First-principles data

With DFT-r2SCAN, we obtain for a Zn atom (bonded to 4 O; 2.76 Å from the defect) at interstitial H (charge -1; as a hydroxyl; nearest metals Ga at 2.6 Å, Ga at 2.7 Å, Zn at 2.8 Å, In at 2.9 Å and In at 3.0 Å) in a-InGaZnO4 at a low density of 5.53 g/cm³ (remark: not checked against measurements; a learned potential made the glass; metals trap two of the electrons, and in HSE06 such forms are almost never as stable as charge +1; includes a lasting rearrangement of the glass; without the cell's charged background, about 0.2 eV higher per unit of positive charge; with the core hole its sign may differ) an initial-state zinc 1s core-electron binding energy minus its mean value in the film without defects of 0.29 eV and a Zn 1s BE shift (initial state only, same atom, defective minus pristine) of 0.07 eV.